4H-silicon carbide, Cl(C)–Cᵢ, on the hexagonal site of C, net spin 0 μB at charge +1 and 1 μB at charge 0, in a metastable form at charge +1; DD-r2SCAN (remark: it has rearranged away from the named sites); offset ΔQ of the potential energy curve minima for charge states +1 and 0 1.04 amu^½ Å; largest atomic displacement between the +1 and 0 charge states 0.14 Å